With PBEsol, we obtain for Mg4CdHgAs4 in Pm an average distance from the Hg site to its 7 nearest neighbors of 2.830 Å.

When ZnTe (cubic, F-43m) is measured, the band gap is 2.26 eV (300 K). Calculations on hexagonal ZnTe (zinc telluride) in P6422 with GW (G0W0 from PBE) yield a calculated Eg (direct) of 0.659 eV.

With PBE+D3(BJ), we obtain for monoclinic AlInS3 in Cm a heat of formation of -0.9 eV/atom.

With revTPSS, we obtain for alpha-titanium in P63/mmc (+0.8% equibiaxial strain in (0001)) a density of electronic states g(E) within roughly 0.2 eV on either side of the Fermi level of 1.015 states/eV per atom, an E(ε) − E(0) of 0.808 meV/atom and an average in-plane stress (tensile positive) of 1.696 GPa.

Calculations on GeSi3O8 in C2/m with PBEsol yield a calculated Eg (direct) of 3.706 eV.

Calculations on orthorhombic N2O3Zr3 in Cmc21 with HSE06@PBE yield a calculated Eg (direct) of 4.348 eV.

With MACE-MPA-0 (machine-learned potential), we obtain for TiSi3C4 in P-4m2 (+1.2% uniaxial strain along [001]) a volume per atom of 11 Å³ per atom.

Calculations on rhombohedral C5Si3Ti2 in R3m with PET-MAD-S 1.6 (machine-learned potential) yield a C44 of 73.86 GPa, an isotropic Poisson ratio (VRH) of 0.259, an isotropic aggregate VP of 9.711 km/s, a speed of sound (shear waves, polycrystal) of 5.537 km/s and a Debye temperature derived from elastic moduli of 813.4 K.